Simulation summary

| formula | symmetry | case | method | result |
|---|---|---|---|---|
| Ge3 N8 Si3 | Cc, No. 9 | +3% (010) biaxial strain, out-of-plane dimension fixed | GGA-PBE | average distance from each atom to its closest neighbor 1.810 Å; minimum first-shell distance around Ge 1.848 Å; longest Ge bond length in the first coordination shell 1.922 Å |
| MoTe2 | - | sheet | LDA | average distance from each atom to its closest neighbor 2.694 Å; vertical height h between the lowest and highest atoms 3.600 Å; cell length a 3.472 Å; Mo-site bond length averaged over the 6 nearest neighbours 2.694 Å |
| O8 Sc2 Ta1 V1 | I-4, No. 82 | +3% (001) biaxial strain, out-of-plane dimension fixed | r²SCAN | average distance from each atom to its closest neighbor 1.886 Å; minimum first-shell distance around O 1.741 Å; longest O bond length in the first coordination shell 2.227 Å |
| gallium orthophosphate | I-4, No. 82 | cell parameters taken from AlPO$_{4}$ | GGA-PBEsol | average distance from each atom to its closest neighbor 1.590 Å; Ga-site bond length averaged over the 4 nearest neighbours 1.827 Å |